Calculated properties

According to r2SCAN, In2BP3 (space group I-4m2) has an average volume per atom of 20.4 Å³/atom.
At the PBEsol level, InGa$_3$AsSb$_3$ (space group Cm, No. 8) (at 6 GPa) shows an average volume per atom of 21.0 Å³/atom.